{"compound": "bare W(110)", "system": "ordered monolayer of the sulfonic acid C8H18O3S (R-SO3H → RSO3* + ½ H2, R = octyl), 3.54 molecules per nm², 1 per cell", "method": "rev-vdW-DF2", "remark": "this kind of calculation missed its lab check; such tilts were far too large", "polar angle of the tail axis measured from the substrate normal [deg]": 50}
{"compound": "bare (0001)-oriented ruthenium surface", "system": "ordered monolayer of the phosphonic acid C4H11O3P (R-PO(OH)2 → RPO3H* + ½ H2, R = butyl), packing density 3.97 molecules/nm², 1 per supercell", "method": "rev-vdW-DF2", "remark": "this kind of calculation missed its lab check; such tilts were far too large", "polar angle of the tail axis measured from the substrate normal [deg]": 51}
{"compound": "clean monoclinic HfO2(001)", "system": "ordered monolayer of the carboxylic acid C5H10O2 (R-COOH → RCOO* + H*, R = butyl, H* on a surface anion), packing density 3.79 molecules/nm², 1 per supercell", "method": "rev-vdW-DF2", "remark": "this kind of calculation missed its lab check; such tilts were far too large; includes a rearrangement of the surface", "polar angle of the tail axis measured from the substrate normal [deg]": 56}
{"compound": "bare (111)-oriented iridium surface", "system": "ordered monolayer of the thiol C4H10S (R-SH → RS* + ½ H2, R = butyl), packing density 3.93 molecules/nm², 1 per supercell", "method": "rev-vdW-DF2", "remark": "this kind of calculation missed its lab check; such tilts were far too large", "polar angle of the tail axis measured from the substrate normal [deg]": 51}
{"compound": "pristine Cu2O(111)", "system": "ordered monolayer of the amine C6H7N (R-NH2 → RNH2*, R = phenyl), packing density 3.23 molecules/nm², 1 per supercell", "method": "rev-vdW-DF2", "remark": "this kind of calculation missed its lab check; such tilts were far too large; a non-stoichiometric surface may be more stable; includes a rearrangement of the surface", "polar angle of the tail axis measured from the substrate normal [deg]": 51}
{"compound": "bare (110)-oriented molybdenum surface", "system": "ordered monolayer of the sulfonic acid C18H38O3S (R-SO3H → RSO3* + ½ H2, R = octadecyl), packing density 4.77 molecules/nm², 1 per supercell", "method": "rev-vdW-DF2", "remark": "this kind of calculation missed its lab check; such tilts were far too large", "polar angle of the tail axis measured from the substrate normal [deg]": 34}
{"compound": "bare (0001)-oriented cobalt surface", "system": "ordered monolayer of the thiol C8H18S (R-SH → RS* + ½ H2, R = octyl), packing density 3.81 molecules/nm², 1 per supercell", "method": "rev-vdW-DF2", "remark": "this kind of calculation missed its lab check; such tilts were far too large", "polar angle of the tail axis measured from the substrate normal [deg]": 48}
{"compound": "bare Cu(111)", "system": "ordered monolayer of the sulfonic acid C6H6O3S (R-SO3H → RSO3* + ½ H2, R = phenyl), 3.64 molecules per nm², 1 per cell", "method": "rev-vdW-DF2", "remark": "this kind of calculation missed its lab check; such tilts were far too large", "polar angle of the tail axis measured from the substrate normal [deg]": 38}
{"compound": "bare (0001) surface of α-Al2O3", "system": "ordered monolayer of the phosphonic acid C10H6F17O3P (R-PO(OH)2 → RPO3H* + H*, R = 1H,1H,2H,2H-perfluorodecyl, H* on a surface anion), packing density 2.56 molecules/nm², 1 per supercell", "method": "rev-vdW-DF2", "remark": "this kind of calculation missed its lab check; such tilts were far too large; protons moved, so the layer isn't quite the equation's product; includes a rearrangement of the surface", "polar angle of the tail axis measured from the substrate normal [deg]": 51}
{"compound": "bare wurtzite ZnO(10-10)", "system": "ordered monolayer of the thiol C8H18S (R-SH → RS* + H*, R = octyl, H* on a surface anion), packing density 2.98 molecules/nm², 1 per supercell", "method": "rev-vdW-DF2", "remark": "this kind of calculation missed its lab check; such tilts were far too large", "polar angle of the tail axis measured from the substrate normal [deg]": 60}
{"compound": "bare (111)-oriented silver surface", "system": "ordered monolayer of the carboxylic acid C5H10O2 (R-COOH → RCOO* + ½ H2, R = butyl), packing density 4.63 molecules/nm², 1 per supercell", "method": "rev-vdW-DF2", "remark": "this kind of calculation missed its lab check; such tilts were far too large", "polar angle of the tail axis measured from the substrate normal [deg]": 42}
{"compound": "clean monoclinic WO3(001)", "system": "ordered monolayer of the thiol C10H5F17S (R-SH → RS* + H*, R = 1H,1H,2H,2H-perfluorodecyl, H* on a surface anion), packing density 1.84 molecules/nm², 1 per supercell", "method": "rev-vdW-DF2", "remark": "this kind of calculation missed its lab check; such tilts were far too large; protons moved, so the layer isn't quite the equation's product", "polar angle of the tail axis measured from the substrate normal [deg]": 63}